Within r2SCAN meta-GGA, the (112) surface of TiCoGa5 (P4/mmm) (remark: on (112), C next to Ga, O to Ga and Ti) is found to have an Ea(CO₂(g) dissociative adsorption, r2SCAN) of 0.348 eV. A (101̄1) slab of ScNi₆Ge₄ (R3̄m, #166) was studied in r2SCAN meta-GGA (remark: on (10−11), with the saddle 0.49 eV below the gas), where its Ea(CO₂(g) dissociative adsorption, r2SCAN) equals 0.00 eV. Within r2SCAN meta-GGA, a (0001) slab of ZnAl₂ (P3̄m1, #164) (remark: on the Al side of (0001), nearest to Al) is found to have an Ea(CO₂(g) dissociative adsorption, r2SCAN) of 0.402 eV. The (100) surface of Zn2SnSiAs4 (I-4) was studied in r2SCAN meta-GGA (remark: on (100), C next to Sn and Zn, O to Sn), where its Ea(CO₂(g) dissociative adsorption, r2SCAN) equals 0.823 eV. Within r2SCAN meta-GGA, a (1 1 2) slab of HfCuGe₂ (P4/nmm, #129) (remark: on (112), with the saddle 0.27 eV below the gas) is found to have an Ea(CO₂(g) dissociative adsorption, r2SCAN) of 0.00 eV. Within r2SCAN meta-GGA, a (0001) slab of Bi₄Sb₃Te (P3̄m1, #164) (remark: on the Bi side of (0001), C nearest to Bi, O to Bi and Sb) is found to have an Ea(CO₂(g) dissociative adsorption, r2SCAN) of 2.574 eV, a kinetic barrier to dissociation of surface-bound CO₂ with the r2SCAN meta-GGA of 2.65 eV, a r²SCAN transition state energy for dissociative chemisorption of CO₂ of 2.57 eV and an E_ads(dissociated CO₂, adjacent fragments, r2SCAN) of 1.95 eV. Within r2SCAN meta-GGA, a (0 0 1) slab of Eu₃Ti₂O₅ (Immm, #71) (remark: on (001), with the saddle 1.52 eV below the gas) is found to have an Ea(CO₂(g) dissociative adsorption, r2SCAN) of 0.00 eV. Within r2SCAN meta-GGA, a (1 0 0) slab of TaZnAl (Amm2, #38) (remark: on the Ta side of (100), with the saddle 1.81 eV below the gas) is found to have an Ea(CO₂(g) dissociative adsorption, r2SCAN) of 0.00 eV. A (112̄0) slab of Cu₂ZrSn (P6₃/mmc, #194) was studied in r2SCAN meta-GGA (remark: on (11−20), with the saddle 1.09 eV below the gas), where its Ea(CO₂(g) dissociative adsorption, r2SCAN) equals 0.00 eV.